{"formula": "isolated slab with 6 metal-atom layers built from bulk P21/c HfO2 in the (001) orientation", "case": "2 × 1 lateral supercell, no passivation, Mg_Hf ×1 and V_O ×1 per 53 Å² cell, dopants in the mid-slab layers", "xc": "r²SCAN+rVV10", "remark": "not checked against measurements", "average effective coordination number of Mg": 5.8, "mean Mg bond distance [Å]": 2.099, "average q_Bader(Mg) [e]": 1.70, "min. V_O–Mg spacing [Å]": 2.26, "average bond vector change in regions remote from the dopants [Å]": 0.05}